formula  space group  case  method  remark  result
[Pt(C2H4NO2)2](aq)  -  square planar, singlet, ligand bound by 2 amine N and 2 carboxyl O; ligand, in any protonation state: glycinate  B3LYP-D4/C-PCM with 12 explicit outer waters  -  mean bond length from Pt to the ligand's amine N 2.037 Å; mean bond length from Pt to the ligand's carboxyl O 2.056 Å; number of hydrogen bonds donated to the outer waters 3; number of hydrogen bonds accepted from the outer waters 5
polar orthorhombic (Pca21) HfO2 with Y on 6.25% of the cation sites and H on 3.12% of the anion sites  -  stress-free, one quasi-random Hf30Y2O62H2 cell, lowest unconstrained path found for polarization reversal in 32 formula units  DFT-LDA  not checked against measurements  switching barrier 45.5 meV per formula unit
rutile stannic oxide  #136  Mn substitutional on Sn, charge -1, spin 2, about C2h symmetry, nucleus: Sn with 6 O at 2.04 to 2.08 Å, 3.69 Å from the atom with the most spin, mean of 4 alike  PBEsol on HSE06 geometries  the isotropic part lacks core polarization  isotropic ¹¹⁹Sn hyperfine coupling a -102 MHz; axial ¹¹⁹Sn hyperfine coupling b (A∥ = a + 2b) -1.07 MHz
atomic oxygen bound to Ru(10-15) in the presence of 1.8 preadsorbed Cp ligands per nm²  -  1.69 nm² cell  r²SCAN+rVV10//rev-vdW-DF2  the same calculation in rev-vdW-DF2 missed its lab check on clean surfaces; the clean surface's cell may differ in width  change in adsorption energy from the clean surface (positive if weaker) -0.13 eV
amorphous-phase Al2SiO5  -  reaction Al-O + HCl → Al-Cl + H-O of one molecule with one Al-O bond, at one 1.7 Å bond picked for a low transition state and for a low product, with the attacked Al bonded to 4 O, and the leaving O to 2 Al at an angle of 126° to the bond  r²SCAN+rVV10  a learned potential made the glass; other bonds change too; the molecule falls apart with no barrier; the attacked bond doesn't fully break  zero-point correction to the reaction energy (from the free gas and the empty glass) 0.17 eV
product complex of the gas-phase silylation YCp3 + SiH4 → Y(SiH3)Cp2 + CpH  -  singlet  PBE0-D3(BJ)//ωB97X-D3(BJ)  not checked against measurements  enthalpy at 298 K relative to the separated reactants 88.9 kJ/mol
selenium-doped GaAlAs2 (P-4m2) containing 3.4×10²⁰ cm⁻³ of substitutional Se_As (1.56% of that sublattice)  -  ordered alloy, periodic array of neutral dopants, at the undoped r2SCAN lattice, no spin-orbit coupling  LAK on r²SCAN geometries  the same calculation in HSE06 missed its lab check; the sampled k-points may miss some valleys  rise of the absorption edge (undoped host with as many electrons in jellium) 0.182 eV; optical effective mass (undoped host with as many electrons in jellium) 0.311 m_e; unscreened plasma energy (undoped host with as many electrons in jellium) 1.23 eV
(101)-oriented α-cristobalite SiO2 with a single-silanol surface concentration of 4.9 × 10¹⁴ cm⁻²  -  C atom (in a molecule with no bond to the surface; bonded to 3 H and C; one of 3 alike) of intact adsorbed dicobalt hexacarbonyl tert-butylacetylene, coverage 0.61 per nm²  r²SCAN ΔSCF on r²SCAN+rVV10 geometries  its lab check passed, but had no case like this  core-level C 1s binding energy (from the vacuum level of the adsorbate-free surface, calibrated to one measured line) 289.84 eV
wurtzite gallium(III) nitride  #186  pair made of a Si substitutional on Ga and a Cd substitutional on Ga, charge 0, C1 symmetry, local vibrational mode: the 8th highest of 10 found about its light atoms, in a phonon gap  r²SCAN  its lab check passed, but had no case like this; the defect has a further local mode, which wasn't calculated  harmonic wavenumber 407 cm-1; harmonic wavenumber (³⁰Si in place of ²⁸Si at the defect's Si) 401 cm-1
pristine MgO(100) surface  -  reaction MgCl2(NMe3)* + NMe3(g) → MgCl2(NMe3)2* at a top Mg atom (originally bonded to 5 O), 1.41 nm² cell  RPBE//r²SCAN+rVV10  not checked against measurements; a state may be metastable  reaction energy of the ligand's uptake 0.36 eV
Al(N(CH3)2)Cp adsorbed on Al/Cu-terminated θ-CuAl2(101)  -  -  rev-vdW-DF2  -  shortest bond from adsorbate Al to surface Cu 2.32 Å; shortest bond from adsorbate Al to surface Al 2.88 Å; shortest bond from adsorbate N to surface Al 2.00 Å; Al-N bond length within the adsorbate 2.00 Å; longest C-N bond length within the adsorbate 1.49 Å; longest C-C bond length within the adsorbate 1.46 Å
beta-Ga2O3  C2/m  Ca on Ga's site next to Cl on O's site, charge +2, spin 1, on the Ga site with 4 O at a mean 1.84 Å and the O site with 3 Ga at a mean 1.91 Å, about C1 symmetry, nucleus: O with 2 Ga at 1.89 to 2.00 Å and 1 Ca at 2.18 Å, with the most spin  HSE  -  net p spin on the atom (in its PAW sphere) 0.669 electrons
cubic ruthenium monosilicide  #221  Al diffusion via vacancies, on Ru's site, paired with a vacancy of Ru, rich limits set by the pure elements or spontaneous vacancies, ignoring other compounds  optB86b-vdW on r²SCAN geometries  the same calculation in r2SCAN missed its lab check; may not be converged with the cell's size; an upper bound; diffusion in real samples may be far faster  activation energy of diffusion with equilibrium vacancies (Ru-rich) 4.69 eV; activation energy of diffusion with equilibrium vacancies (Si-rich) 4.09 eV
clean Co(0001)  -  surface Co atom (bonded to 9 Co, and to S of the adsorbate; 0.1 Å above the adsorbate-free surface's top heavy atom; one of 3 alike) beside reacted COS (split into CO (on Co) and S (on Co)), coverage 1.19 per nm²  r²SCAN ΔSCF on r²SCAN+rVV10 geometries  its lab check passed, but had no case like this; other products may be lower; about the mean of a spin-split line  core-level Co 2p3/2 binding-energy shift (relative to the substrate's own line) -0.08 eV; initial-state part of the Co 2p3/2 shift (relative to the substrate's own line) -0.05 eV; final-state (screening) part of the Co 2p3/2 shift (relative to the substrate's own line) -0.03 eV
bare Ir(111)  -  band of the rock of CH3 bonded to C (mixed with the wag of CH2 bonded to C and Zn; the 2nd highest in wavenumber of 3 such; one mode per cell) at the reacting site before the step ZnEt* → Zn* + Et* (earlier: ZnEt2 dissociates at its bond to Et), 1.0 nm² cell  r²SCAN+rVV10  noisy force constants  share of the named motion in the band 48 %
gas-phase dissociative electron attachment e⁻ + SnMe3(OSiH3) → SnMe3⁻ + SiH3O  -  -  CCSD(T)//ωB97X-D3(BJ)  not checked against measurements  thermochemical threshold energy at 0 K 2.89 eV